Computed values

* Sr₆SnSiO₂ (Fm-3m): MACE-MPA-0 (machine-learned potential) (remark: doubtful: the cell and its end members may not have kept one structure) energy of mixing from Sr3SnO and Sr3SiO in the Pm-3m structure 2.888 meV/atom